Crystal; Case; Functional; Remark; Result
Si; substitutional sulfur paired with the carbon interstitial (S_Si–Cᵢ), charge +1, spin 1/2, about Cs symmetry, nucleus: C with 1 S at 1.74 Å and 2 Si at 1.89 Å, part of the defect and with the most spin; r2SCAN on HSE06 geometries; -; net spin on the atom (in its Voronoi cell) 0.423 electrons
fluorinated rutile GeO2(110), with 5.6 terminal F and 5.6 bridging F per nm²; etch step *GeF2 + HCl(g) → *GeF2-Cl + H (on 1 O) (HCl splitting its H-Cl bond), at a site with one Ge that starts bonded to O at 1.84, O at 1.84, O at 1.86, O at 1.86, F at 1.92 and F at 1.92 Å, 1.07 nm² cell; r2SCAN+rVV10; "sensitive to the slab's thickness; charges from the smooth valence density"; "Bader charge of the reacting Ge atom at the transition state 2.40 e; Bader charge of the reacting O atom at the transition state -1.28 e; Bader charge of the reacting Cl atom at the transition state -0.38 e; Bader charge of the reacting H atom at the transition state 0.64 e"
*AlH(N(CH₃)₃) → *Al(N(CH₃)₃) + *H step on tungsten (110); -; harmonic transition-state theory on optB88-vdW//rev-vdW-DF2; the same calculation in rev-vdW-DF2 missed its lab check on barriers; "log10 of the forward rate constant in s⁻¹ (200 °C) 12.4; log10 of the forward rate constant in s⁻¹ (300 °C) 12.5; log10 of the forward rate constant in s⁻¹ (400 °C) 12.7; log10 of the backward rate constant in s⁻¹ (300 °C, per site at unit coverages) 11.2"
Ir; substitutional silicon paired with a vacancy (SiIr–VIr), at the energy minimum of the migration path; DFT-PBEsol; this method missed its lab check; "lowest principal value of the elastic dipole (positive if it expands the crystal) -16.6 eV; middle principal value of the elastic dipole (positive if it expands the crystal) -15.7 eV; highest principal value of the elastic dipole (positive if it expands the crystal) -15.3 eV"
O vacancy with 2 added F atoms near the amorphous SiO₂/amorphous InGaZnO₄ interface; z = 0.8 Å into amorphous InGaZnO₄, with z = 0 at interface 1; hybrid DFT (HSE06); "one site in one model; shallow levels aren't counted; includes a wider rearrangement of the stack"; "stable charge with the Fermi level at the VBM of amorphous InGaZnO4 2 e; stable charge with the Fermi level at the CBM of amorphous InGaZnO4 0.00 e"
InGaZnO₄ in the amorphous state; "Zn atom (bonded to 4 O; 3.91 Å from the defect) at an O vacancy holding two H (charge 0; as two H on metals; the missing O was bonded to 1 Ga and 3 Zn; nearest metals Zn at 1.7 Å, Zn at 1.9 Å, Zn at 2.5 Å, Ga at 3.1 Å and In at 3.4 Å)"; HSE06 on r2SCAN geometries; "such values missed their lab check; a learned potential made the glass"; quadrupole coupling C_Q of ⁶⁷Zn -12.9 MHz
GaN(0001) with 75% of the surface Ga atoms terminated by OH and 25% by H₂O, after replacement of 1.0 OH/nm² with F; lateral cell area of 1.05 nm²; r2SCAN+rVV10; "the polar slab has an unscreened field; the starting surface has a lower form"; number of broken back bonds in the cell 0.0
aqueous-phase ligand exchange between [TiF₄(H₂O)₂] and F⁻ yielding [TiF₅(H₂O)]⁻ + H₂O; -; LC-ωPBE-D3(BJ)/SMD//B3LYP-D4 with no outer waters; "the same calculation in ωB97M-V/SMD missed its lab check; the method's mean absolute error on like measurements is 8.8 log units"; log10 of the binding constant at 25 °C 18.3
cyclo-C(CHCH)CH(O)CHCHCHCH adsorbed on Ru(101̄5); -; r2SCAN+rVV10//rev-vdW-DF2; the same calculation in rev-vdW-DF2 missed its lab check; formation energy (against CH4(g), H2O(g) and H2(g)) 7.12 eV
TiO₂ (anatase, 16 f.u.) with 2 of the Ti sites occupied by Sc and 1 of the O sites vacant; most stable configuration found, stress-free, Pm symmetry; r2SCAN+rVV10; not checked against measurements; "share of O in the valence band edge 0.96; share of Ti in the conduction band edge 0.97"
cation-deficient wurtzite Al₀.₇₅Sc₀.₂₅N with 2.08% of cation sites vacant to compensate O on 6.25% of anion sites; (0001) film, ε_xx = ε_yy = -3%, single SQS cell (Al₃₅Sc₁₂N₄₅O₃); r2SCAN+rVV10; -; "volume per cation site 21.71 Å³; c/a ratio 1.643; mean internal parameter u 0.3812; mean in-plane stress (positive if tensile) -11.5 GPa"
a layer of atomic F on the Al/Sc-terminated Al3Sc(111) surface; 10.3 F atoms/nm²; rev-vdW-DF2; "this method missed its lab check on pure metals; metastable, as a structure with a displaced host atom lies lower"; mean adsorption energy per F atom (F taken from gaseous HF minus ½ H2, negative if exothermic) -1.79 eV
vacancy-compensated Y-doped Pca2₁ Hf₀.₅Zr₀.₅O₂, Y on 6.25% of cation sites and vacancies on 1.56% of O sites; epitaxially strained to the (111) plane of the polar phase at -1% biaxial strain, in its own lowest-energy orientation, single Hf₁₅Zr₁₅Y₂O₆₃ SQS; DFT (r2SCAN); not checked against measurements; "shortest edge of the pseudocubic cell 5.062 Å; middle edge of the pseudocubic cell 5.089 Å; longest edge of the pseudocubic cell 5.249 Å"
CH3CHCHC adsorbed on Si-terminated CoSi2(111); -; optB88-vdW//rev-vdW-DF2; the same calculation in rev-vdW-DF2 missed its lab check; formation energy (against CH4(g) and H2(g)) 4.12 eV
gas-phase reaction Ni(PF3)3 → Ni(PF3)2 + PF3; -; ωB97M(2)//PBE0-D3(BJ); this method missed its lab check; bond dissociation enthalpy at 298 K 167.5 kJ/mol
surface-hydroxylated alpha-Al₂O₃(0001) with bridged OH groups at an areal density of 15.3 nm⁻²; ordered monolayer of the aminosilane C16H21NSi (O-H* + R-SiMe2(NMe2) → O-SiMe2R* + HNMe2, R = biphenyl-4-yl), molecules packed at 2.04 per nm², 2 to a cell; r2SCAN+rVV10 on rev-vdW-DF2 geometries; "this kind of calculation missed its lab check; such changes were mostly too negative"; change in work function on coating (the step in the vacuum level, with no band bending) 0.52 eV
HfO₂ (amorphous, 6.7 surface F per nm²); "surface Hf atom (bonded to 3 O and 4 F, and to N of the adsorbate; 2.7 Å below the adsorbate-free surface's top heavy atom) beside intact adsorbed aniline, adsorption density 0.84 nm⁻²"; r2SCAN ΔSCF on r2SCAN+rVV10 geometries; "its lab check passed, but had no case like this; one small patch, and a learned potential made the glass; the surface is metastable, as it has a lower form; its calibration, in a metal, may not carry over; less sure for a transition metal in a compound"; core-level Hf 4f7/2 binding energy (from the vacuum level of the adsorbate-free surface, calibrated to one measured line) 22.65 eV
amorphous indium-gallium oxide (1:1 In:Ga); "O atom (bonded to 2 In and 1 Ga; 3.31 Å from the defect) at an O vacancy (charge +2; the missing O was bonded to 1 In and 2 Ga; nearest metals Ga at 1.7 Å, Ga at 1.8 Å, In at 2.1 Å, Ga at 3.0 Å and Ga at 3.2 Å)"; LAK on r2SCAN geometries; "such values missed their lab check; a learned potential made the glass"; quadrupole coupling C_Q of ¹⁷O 5.11 MHz
β-Si₃N₄; lead atom occupying a silicon lattice site (PbSi), at the chemical-potential limit giving the lowest formation energy, Δμ(Pb) = 0 eV, Δμ(Si) = -1.6 eV (elemental references); r2SCAN with HSE06 band edges; "not converged with the cell's size; not checked against measurements"; "formation energy with Fermi level at valence band top (charge 0) 5.57 eV; formation energy with Fermi level at valence band top (charge -1) 9.56 eV; formation energy with Fermi level at valence band top (charge -2) 11.90 eV; formation energy with Fermi level in mid gap 5.57 eV"
an isolated pair of neutral P and Ti atoms; lowest electronic state found, spin-unrestricted; scalar-relativistic LDA; unlike r2SCAN's; "net number of unpaired spins (1.4 Å apart) 1; net number of unpaired spins (1.5 Å apart) 1"
H interstitial near where SiO₂ meets the (11̄00) face of GaN; 5.7 Å into the GaN from interface 1, bonded to 1 Ga + 1 N at charge +1, bonded to 3 Ga at charge -1; TASK; "one site in one model; shallow levels aren't counted"; "stable charge with the Fermi level at the VBM of GaN 1 e; stable charge with the Fermi level at the CBM of GaN -1 e"
the reaction cyclo[C(CC)CCH(O)CCHCH]* → cyclo[CCCH(O)CCHCH]* + C2* on Mo(111); -; harmonic transition-state theory on RPBE//rev-vdW-DF2; "the saddle has no imaginary mode on a rigid slab; the barrier may be too low, as DFT didn't follow the whole path"; "log10 of the forward rate constant in s⁻¹ (200 °C) 3.3; log10 of the forward rate constant in s⁻¹ (300 °C) 5.0; log10 of the forward rate constant in s⁻¹ (400 °C) 6.2; log10 of the backward rate constant in s⁻¹ (300 °C, per site at unit coverages) 4.5"
gas-phase dissociative ionization e⁻ + HfCp(NH2)2 → HfCp(NH2)⁺ + NH2 + 2 e⁻; -; r2SCAN-D4//ωB97X-D3(BJ); not checked against measurements; thermochemical threshold energy at 0 K 10.28 eV
the aqueous cleavage of the Ge-Si bond of Ge(SiH3)(OH)2-SiH3 (a cluster model of SiGe) by F⁻; 3 further explicit waters, etchant at 1 mol/L, associative path; r2SCAN-D4/SMD//B3LYP-D4; this method missed its lab check; "Gibbs energy of the reactant complex relative to the separated reactants (25 °C) 16.7 kJ/mol; Gibbs energy of the first transition state relative to the separated reactants (Ge-F forms, 25 °C) 42.0 kJ/mol; Gibbs energy of the first intermediate relative to the separated reactants (adduct, 25 °C) 33.4 kJ/mol; Gibbs energy of the second transition state relative to the separated reactants (Ge-Si breaks, 25 °C) 118.3 kJ/mol; Gibbs energy of the second intermediate relative to the separated reactants (with the bond broken and a new group on the center, 25 °C) 112.1 kJ/mol; Gibbs energy of the third transition state relative to the separated reactants (H transfer, 25 °C) 107.8 kJ/mol"
Cl interstitial in an amorphous In-Zn mixed oxide (In:Zn = 1:2 by moles of metal); where at charge -1 it settles as chloride, Cl forming 2.26 Å and 2.58 Å bonds to Zn, Fermi level at the bottom of the conduction band, ½Cl₂ as the reference state; hybrid DFT (HSE06); "a learned potential made the glass; not checked against measurements; one site in one model; includes a lasting rearrangement of the glass"; formation energy (charge -1) -0.67 eV
amorphous indium-zinc oxide (1:1 In:Zn); "O atom (bonded to 3 In and 1 Zn; 3.77 Å from the defect) at interstitial H (charge -1; as a hydroxyl; nearest metals Zn at 2.3 Å, In at 2.5 Å, In at 2.6 Å, In at 2.8 Å and In at 2.8 Å)"; DFT (r2SCAN); "such values missed their lab check; a learned potential made the glass; metals trap two of the electrons, and in HSE06 such forms are almost never as stable as charge +1; includes a lasting rearrangement of the glass; the sign means little, as η is near 1"; "quadrupole coupling C_Q of ¹⁷O 1.36 MHz; field-gradient asymmetry η 0.91"
gaseous TaO2I⁺; doublet, cation of: iododioxotantalum; ωB97X-D3(BJ); -; "harmonic wavenumber (mode 1 of 6 in ascending order) 98 cm-1; harmonic wavenumber (mode 2 of 6 in ascending order) 139 cm-1; harmonic wavenumber (mode 3 of 6 in ascending order) 197 cm-1; harmonic wavenumber (mode 4 of 6 in ascending order) 350 cm-1; harmonic wavenumber (mode 5 of 6 in ascending order) 944 cm-1; harmonic wavenumber (mode 6 of 6 in ascending order) 1063 cm-1"
gas-phase reaction SiHMe(OEt)2 → SiHMe(OEt) + OEt; -; a collision-limit estimate on r2SCAN-D4//PBE0-D3(BJ); not checked against measurements; "log10 of an upper bound on the high-pressure rate constant in s⁻¹ (200 °C) -30.5; log10 of an upper bound on the high-pressure rate constant in s⁻¹ (300 °C) -21.6; log10 of an upper bound on the high-pressure rate constant in s⁻¹ (400 °C) -15.3"
the reaction Al(CH3)ClI* → Al(CH3)I* + Cl* on Al-terminated Al3Ta(110); -; harmonic transition-state theory on r2SCAN+rVV10//rev-vdW-DF2; "the same calculation in rev-vdW-DF2 missed its lab check on barriers; no saddle was found on the path"; "log10 of the forward rate constant in s⁻¹ (200 °C) 8.3; log10 of the forward rate constant in s⁻¹ (300 °C) 9.3; log10 of the forward rate constant in s⁻¹ (400 °C) 10.0; log10 of the reaction probability per collision from the gas (300 °C) 0.0"
NO on the wurtzite ZnO(101̄0) facet, hydroxylated with 3.0 terminal and 3.0 bridging OH per nm² and carrying 3.0 H₂O per nm²; molecular adsorption, coverage 0.75 nm⁻²; rev-vdW-DF2//r2SCAN+rVV10; not checked against measurements; adsorption energy (negative if bound) -0.17 eV
the gas-phase dissociative electron attachment e⁻ + Hf(tBu)(OMe)3 → Hf(OMe)3 + tBu⁻; -; ωB97M-V//ωB97X-D3(BJ); not checked against measurements; thermochemical threshold energy at 0 K 3.08 eV
monoclinic (P21/c) HfO2 with Sn on 3.12% of the cation sites; stress-free, one quasi-random Hf31SnO64 cell; r2SCAN+rVV10; -; "mean static permittivity (at fixed strain) 17.2; lowest principal static permittivity (at fixed strain) 14.2; middle principal static permittivity (at fixed strain) 17.9; highest principal static permittivity (at fixed strain) 19.6"